DFT results

DFT (PBEsol) run on tetragonal SnTi₂N₃Br in P4/mmm, (110) slab, 6.5 Å film finished: density of states within about 0.2 eV of the Fermi level = 0.304 states/eV per atom
DFT (PBEsol) run on fluorite-type CuAl₂, (110) slab, 8.1 Å film (remark: doubtful) finished: density of states within about 0.2 eV of the Fermi level = 0.533 states/eV per atom
LDA (VWN) run on B2 ScRu in Pm-3m, (110) surface, 6.7 Å film finished: density of states within about 0.2 eV of the Fermi level = 1.169 states/eV per atom
DFT (PBE) run on TaWGe2Si2, (100) film, about 8 Å thick (on the ordered crystal's own axes) (remark: doubtful) finished: density of states within about 0.2 eV of the Fermi level = 0.684 states/eV per atom
DFT (PBE) run on VB (vanadium monoboride), film, in (001) orientation,, about 9 Å thick, with W for the outermost V finished: density of states within about 0.2 eV of the Fermi level = 0.558 states/eV per atom
DFT (PBEsol) run on B2 MoW in Pm3̄m, (110) slab, 17.8 Å film finished: density of states within about 0.2 eV of the Fermi level = 0.649 states/eV per atom
PBE+U run on trigonal CoSO in P3m1 finished: density of states within about 0.2 eV of the Fermi level = 0.171 states/eV per atom, mean Fermi velocity = 3.438 10⁵ m/s, spin polarisation near the Fermi level = 57.98 %, largest spin moment on one atom = 1.367 μB
DFT (PBEsol) run on rutile tungsten dioxide in P4₂/mnm, (001) slab, 4.0 Å film finished: density of states within about 0.2 eV of the Fermi level = 0.283 states/eV per atom
DFT (PBE) run on Hf2TiN3 in Immm, (010) surface, 8.9 Å film finished: density of states within about 0.2 eV of the Fermi level = 0.507 states/eV per atom
DFT (PBEsol) run on rhombohedral MnCo in R3̄m, (101̄0) slab, 5.6 Å film (remark: doubtful) finished: density of states within about 0.2 eV of the Fermi level = 2.002 states/eV per atom
r2SCAN meta-GGA run on MoAl12 in Im-3, (001) surface, 7.5 Å film finished: density of states within about 0.2 eV of the Fermi level = 0.371 states/eV per atom
r2SCAN+rVV10 run on cubic zirconium nitride, (001) slab, 13.7 Å film finished: density of states within about 0.2 eV of the Fermi level = 0.298 states/eV per atom
DFT (PBEsol) run on trigonal NiCoFe in P3m1, (112̄0) slab, 3.7 Å film finished: density of states within about 0.2 eV of the Fermi level = 1.297 states/eV per atom, spin polarisation near the Fermi level = -73.34 %, largest spin moment on one atom = 2.855 μB
DFT (PBEsol) run on rock-salt scandium bismuthide, (110) slab, 14.7 Å film finished: density of states within about 0.2 eV of the Fermi level = 0.306 states/eV per atom
DFT (PBE) run on rhombohedral In₂NSb in R3m, (112̄0) slab, 7.8 Å film finished: density of states within about 0.2 eV of the Fermi level = 0.149 states/eV per atom
DFT (PBE) run on PtAu in R-3m finished: density of states within about 0.2 eV of the Fermi level = 0.565 states/eV per atom, mean Fermi velocity = 6.697 10⁵ m/s
DFT-LDA run on hexagonal ZrHfN₂ in P6̄m2, (112̄0) slab, 6.2 Å film finished: density of states within about 0.2 eV of the Fermi level = 0.598 states/eV per atom
DFT (PBE) run on Au4Ag in Immm finished: density of states within about 0.2 eV of the Fermi level = 0.260 states/eV per atom
DFT (PBE) run on ZrSi2-type hafnium digermanide, (001) slab, 7.5 Å film finished: density of states within about 0.2 eV of the Fermi level = 0.377 states/eV per atom
DFT (PBE) run on monoclinic MoWGe₂Si₂ in C2/m, (100) slab, 16.2 Å film finished: density of states within about 0.2 eV of the Fermi level = 0.486 states/eV per atom
DFT-LDA run on NiTeSe in P3m1, (11-20) surface, 7.4 Å film finished: density of states within about 0.2 eV of the Fermi level = 0.653 states/eV per atom
WC run on orthorhombic Pd₂CoTi₃Ge₃ in Amm2, (010) slab, 11.5 Å film finished: density of states within about 0.2 eV of the Fermi level = 0.742 states/eV per atom
DFT (PBEsol) run on NbRu2Al in P4/mmm, (110) surface, 8.8 Å film (remark: doubtful) finished: density of states within about 0.2 eV of the Fermi level = 0.585 states/eV per atom
optB86b-vdW run on monoclinic YCBr in C2/m finished: density of states within about 0.2 eV of the Fermi level = 0.275 states/eV per atom